DFT results

We ran HSE06 on r2SCAN geometries on an extra Ni atom in amorphous TiSi2O6 (Fermi level at mid-gap) (remark: not checked against measurements; a learned potential made the glass) and found that its thermodynamically stable charge state is 2 e.